DFT results

| Crystal | Space group | System | Method | Remark | Result |
|---|---|---|---|---|---|
| K4PCl | R-3m | - | PBE+D4 | doubtful | density of states within about 0.4 eV of the Fermi level 0.149 states/eV per atom |
| trigonal Mo3ReS7Te | P3m1, trigonal | neutral S-site vacancy (site 6 of 7), periodic cell with 36 atoms | r2SCAN meta-GGA | - | density of states within about 0.4 eV of the Fermi level 0.243 states/eV per atom |
| fcc iridium | - | Fe on a lattice site, 1/27 substitution | DFT (PBE) | - | density of states within about 0.4 eV of the Fermi level 0.961 states/eV per atom; spin polarisation near the Fermi level 4.66 %; net spin moment of the cell 1.73 μB; largest spin moment on one atom 2.388 μB |
| cubic Fe9Co7 | Pm-3m, cubic | Fe-site Mn (next to 8 Fe), Mn doping level: 11.1% | DFT-LDA | - | density of states within about 0.4 eV of the Fermi level 0.709 states/eV per atom; spin polarisation near the Fermi level -28.24 %; net spin moment of the cell 36.7 μB; largest spin moment on one atom 2.809 μB |